Simulation summary

formula; space group; case; method; remark; result; experiment
orthorhombic Mo11W12SnO48; Cmmm, orthorhombic; -; r2SCAN+U; -; average volume per atom 11.8 A^3/atom; -
Heusler InNi2Mg; -; (110) surface plane, spin polarization neglected; r²SCAN; -; work function φ 4.30 eV; -
orthorhombic Zn7Mg40CaN32; Imm2, orthorhombic; (211) surface plane; r²SCAN; -; specific surface energy 1.45 J/m2; -
monoclinic CdHg2Te3; Cc, monoclinic; point defect Br_i; a hydrogen-like model (on r2SCAN+rVV10's band mass); a hydrogen-like estimate; "donor ionisation energy (EC − ED) 0.00 eV; depth of the deepest CTL from the closest band edge 0.00 eV"; -
NiAs-type CrSb; -; -; r²SCAN; -; total magnetic moment per atom 0.00 μB/atom; -
tetragonal NiMn2; I4/mmm, tetragonal; spin polarization neglected; r²SCAN; -; "density 8.82 g/cm^3; cohesion energy 3.23 eV atom⁻¹; DOS at the Fermi level 1.317 per eV per atom"; -
tetragonal La5CS4; I4/m, tetragonal; (001) surface plane; RPBE; -; ΔE_ads of undissociated N2 at the RPBE level -0.55 eV; -
tetragonal GaZn7Sm16Sb32; I-42m, tetragonal; -; r2SCAN+rVV10; -; "rigidity modulus 36 GPa; modulus of elasticity 90 GPa"; -
orthorhombic ZnNaF3; Pnma, orthorhombic; -; r2SCAN+rVV10; -; "electron DOS mass 0.50 mₑ; hole density-of-states effective mass 6.06 mₑ; minimum CB to CB+1 separation ΔE_min around the CBM 2.53 eV; electron effective mass in the lightest direction 0.50 mₑ; largest principal value of the conduction-band effective mass tensor 0.51 mₑ; energy of the lowest opposite-spin conduction state above the conduction band minimum 0.00 eV"; -
AgCu7P8N16; I-4; -; GGA-PBEsol; -; "rigidity modulus 99 GPa; modulus of elasticity 258 GPa"; -
hexagonal Sn5GaMn6Sc; P-6m2, hexagonal; -; r²SCAN; the magnetic order is undecided; total magnetic moment per atom 0.00 μB/atom; -
orthorhombic SnAg5Mg2; Pbam, orthorhombic; -; r²SCAN; -; average volume per atom 18.4 A^3/atom; -
SiTe; R3m; -; HSE; -; computed band gap Eg 0.15 eV; SiTe (amorphous): optical gap = 1.24 eV (mobility edge to mobility edge transition, pump-probe reflectivity)
trigonal La2KSe3; P-3m1, trigonal; -; r2SCAN+rVV10; -; average volume per atom 30.4 A^3/atom; -
monoclinic C6O2F4; P21/c, monoclinic; (11-1) surface plane; r2SCAN+rVV10; -; specific surface energy 0.17 J/m2; -
spinel CdY2Se4; Fd-3m, cubic; -; r²SCAN; -; average volume per atom 28.8 A^3/atom; -